Calculated properties

When the reaction [C4H10N]* + MoO2Cl2 → Cl* + [C4H10N]MoO2Cl* at a full inhibitor layer of butylamine (bound by BuNH2 → C4H10N* + ½ H2; 5.9 per nm²) on clean Mo(110) (surface cell area 1.54 nm², p = 10 Pa) is calculated with transition-state theory on r2SCAN+rVV10 (remark: not checked against measurements; from a constrained structure, not a true saddle; the adsorbed precursor is ionized, so this holds only at about one per cell; the top may be a constrained point on the way into the layer; with estimated vibrations), the log10 of the prefactor of the reaction from the adsorbed state in s⁻¹ (400 °C) is 12.2 and the log10 of the rate constant of the reaction from the adsorbed state in s⁻¹ (400 °C) is -4.2.